Calculated properties

Mn3Pd4Zn (I4/mmm), zinc-site indium (InZn), 1 out of 4 by r2SCAN => length of lattice vector a 4.100 Å, unit cell dimension c 14.14 Å, average distance from the impurity site to the 12 nearest atoms 2.804 Å, ΔV/V (per-atom volumes) 1.517 %
Zn4SSe3 (Cm) by PBEsol => length of lattice vector a 6.818 Å, length of lattice vector b 3.940 Å, unit cell dimension c 13.06 Å, crystallographic density Dx 5.098 g/cm3, average nearest-neighbour interatomic distance 2.393 Å, mean Se–neighbor distance (4 nearest neighbors) 2.429 Å
Pb2SnSe2Te (P3m1) by HSE06 => length of lattice vector a 4.402 Å, unit cell dimension c 10.88 Å
CuIn5 (I4/mcm), copper-site platinum (PtCu), 1 out of 4 by PBEsol => length of lattice vector a 7.031 Å, unit cell dimension c 11.07 Å, average distance from the impurity site to the 10 nearest atoms 2.897 Å, ΔV/V (per-atom volumes) 0.011 %